r2SCAN+rVV10 predicts that the AlN(10-10)-supported Fe_5 cluster (bare support) (most stable structure that is 3D or stands on the surface) has a closest Fe···Fe contact within the cluster of 2.32 Å, a min. distance to a surface nitrogen atom of 1.89 Å, a qB(cluster) of 0.49 e, a ms of the cluster (Hirshfeld, net) of 14.7 Bohr magnetons and a cluster–substrate binding energy excluding the relaxation of the detached cluster (positive = bound) of 8.13 eV. r2SCAN+rVV10 predicts that Fe_5 supported on CH3-passivated Si(111), every top-layer Si atom capped by a single CH3 (most stable flat-lying geometry) (remark: may include a change of the surface itself; an atom lies within the surface; the lowest form lies wholly beneath the top layer; the flat form isn't level) has a closest Fe···Fe contact within the cluster of 2.50 Å, a min. distance to a surface silicon atom of 2.25 Å, a ms of the cluster (Hirshfeld, net) of 4.9 Bohr magnetons and a cluster–substrate binding energy excluding the relaxation of the detached cluster (positive = bound) of 11.58 eV. r2SCAN+rVV10 gives Fe_4 on α-cristobalite SiO2(101) with 4.9 F/nm² (most stable flat-lying geometry) a closest Fe···Fe contact within the cluster of 2.22 Å, a min. distance to a surface fluorine atom of 2.43 Å, a qB(cluster) of 0.15 e, a ms of the cluster (Hirshfeld, net) of 13.9 Bohr magnetons and a cluster–substrate binding energy excluding the relaxation of the detached cluster (positive = bound) of 0.52 eV. r2SCAN+rVV10 gives the Fe cluster of 4 atoms on β-Si3N4(10-10) carrying 4.5 NH2/nm² and 4.5 NH/nm² (most stable flat-lying geometry) (remark: the flat form may be barely stable, or a saddle; the flat form isn't level) a closest Fe···Fe contact within the cluster of 2.25 Å, a min. distance to a surface nitrogen atom of 2.08 Å, a qB(cluster) of 0.09 e, a ms of the cluster (Hirshfeld, net) of 12.0 Bohr magnetons and a cluster–substrate binding energy excluding the relaxation of the detached cluster (positive = bound) of 2.76 eV.